First-principles data

Formula & Space group & Functional & Remark & Average volume per atom [Å³ per atom] \\
\hline
MoRu₂VN₄ & P3m1, No. 156 & r²SCAN & - & 9.8 \\
GaB₃N₂As₂ & Pmm2, No. 25 & LDA & doubtful: it relaxed to a cell whose proportions differ from the given one's by over 8% & 13.7 \\